Calculated properties

PBEsol run on Ta2B (I4/mcm), +4.5% biaxial strain in the (001) plane (remark: doubtful: two programs disagree under PBEsol) finished: Im(ñ) at 589 nm = 2.585
HSE06 run on GeMnSe4 (C2/m), spins alternating (001) planes finished: highest spin moment of any atom = 3.706 μ_B
r2SCAN run on Mg2Ni2Si3 (C2/m), -2% uniaxial strain along [100] finished: unit-cell edge length a = 8.997 Å, unit-cell edge length b = 3.776 Å, cell parameter along the c axis = 6.286 Å, mass density = 4.337 g/cc, nearest-neighbor distance averaged over all atoms = 2.361 Å, smallest first-neighbour distance of magnesium = 2.518 Å
SCAN run on CdNi3 (I4/mmm) (remark: doubtful: it includes the strain energy of another functional's geometry) finished: formation energy per atom = 0.2 eV/atom